Calculated properties

| Crystal | Space group | Functional | Volume [Å³/atom] |
|---|---|---|---|
| CsGe₃PtRh₃ | Cmmm, orthorhombic | r2SCAN | 21 |
| CrO₆Sc₂ | I4̄2m, tetragonal | r2SCAN | 12 |
| PbSc7In7SnF48 | P1 | r2SCAN0 | 16 |
| K2CuVS4 | Fddd | r2SCAN | 25 |
| Cd₂F₆H₄NRb | Pmn2₁, orthorhombic | r2SCAN+rVV10 | 12 |
| LiNaO₂₁Si₁₀ | P1̄, triclinic | r2SCAN+rVV10 | 13 |
| monoclinic Li₂O₃Zr | - | r2SCAN | 10 |
| In₂La₃RbTe₃ | P3m1, trigonal | r2SCAN+rVV10 | 35 |